Computed values

At the r2SCAN level, Al₃Co₈Fe₄P (space group Pm3̄m) shows a shear modulus of 118 GPa and a Young's modulus of 299 GPa.

At the r2SCAN level, the (0001) surface of HfCo3 (space group R-3m) shows a surface energy of 2.40 J/m2.

At the HSE06 level, IrLaO₅Y (space group C2/m) shows a computed least direct gap of 1.36 eV and a density of 7.38 g/cm³.

According to r2SCAN, Ca₂GaN₃Sn (space group Cmc2₁) has a net moment of 0.00 μB/atom.

At the r2SCAN level, Gd2UO6 (space group P-3m1) shows a shear modulus of 76 GPa and a Young's modulus of 200 GPa.

At the PET-MAD, on structures that it relaxed and DFT didn't level, the (110) face of Ru₁₆Si₁₅Ta (space group Fm3̄m) (remark: on the RuSi side of (110), next to Ru) shows a barrier to splitting adsorbed H2 by a learned potential, which relaxed the structures of 0.10 eV, a transition-state energy for splitting H2 by a learned potential, which relaxed the structures of -0.39 eV and an energy of H2's fragments side by side by a learned potential, which relaxed the structures of -0.41 eV.

At the r2SCAN level, Fe₂GaMn (space group P4/mmm) shows a gain of a spin spiral over the lowest collinear order of 0.0 meV per magnetic atom, a twist of the spin spiral of 0 ° per nm, an angle from collinear of the spiral's nearest spins that turn of 0.00 ° and a share of a twist's cost that competing couplings take away of 70 %.

According to r2SCAN, Ag12Au17 (space group I-43m) has a volume of 17.8 Å³/atom.

According to r²SCAN+U, Cu₂FeO₇Rh₃ (space group R3m) has a net moment per magnetic atom with spins free to turn of 0.00 μB.

At the PBEsol level, Ca3CuNi2N3 (space group Cccm) shows an energy of formation of -0.68 eV/atom.

At the r²SCAN+U level, BaMnO₅Ta (space group C2/m) shows a largest atomic moment of 3.34 μB, a magnetisation of 0.00 T and a lead of parallel spins over the best other order of -24 meV per magnetic atom.

At the r2SCAN level, Al9P (space group Cmcm) shows a net moment of 0.00 μB/atom.

At the r²SCAN+rVV10 level, Sc2SbS5 (space group P-1) shows a net moment of 0.00 μB/atom.

At the r²SCAN+U level, CoLiMn₂O₈Zn₂ (space group Cmc2₁) shows a shear modulus of 70 GPa and a Young's modulus of 186 GPa.

According to r2SCAN, In₂S₄Sc (space group Imma) has a volume of 23.3 Å³/atom.

At the G0W0 from r²SCAN level, AsRb₃S₂SeTe (space group Pnma) (start: r²SCAN) shows a least direct gap by G0W0 from r2SCAN of 3.62 eV and an excess of the least direct gap over the band gap by G0W0 from r2SCAN of 0.02 eV.

At the r2SCAN level, the (112) face of Ba₂Fe₃O₈ (space group I4̄2m) (remark: perhaps lowered by a distortion) shows a surface energy of 0.72 J/m2.

At the r2SCAN level, the (101) face of AsB₂P (space group I4̄2d) (remark: may be polar) shows a surface energy of 1.99 J/m2.

At the r²SCAN+U level, CoMn2WO6 (space group R3) shows a density of 6.61 g/cm³ and an energy above competing phases of 26 meV/atom.

At the r2SCAN level, PScW (space group Pnma) shows a density of 9.11 g/cm³, a cohesive energy of 6.02 eV/atom and a states at Fermi level of 0.351 per eV per atom.

At the r2SCAN level, GeY₄ (space group P2₁/c) shows a largest atomic moment of 0.37 μB, a magnetisation of 0.15 T and a size of the spin polarisation at Fermi level of 32 %.

At the r2SCAN level, Ba₂C₂Os (space group Cmc2₁) shows a density of 7.02 g/cm³, an energy above competing phases of 62 meV/atom, a cohesive energy of 5.51 eV/atom and a states at Fermi level of 0.29 per eV per atom.

According to r2SCAN, Lu4O5 (space group I4cm) has an energy of formation of -3.53 eV/atom.

According to r2SCAN, CoMnSi₂Y (space group I4̄m2) (remark: the magnetic order is undecided) has a net moment of 0.69 μB/atom.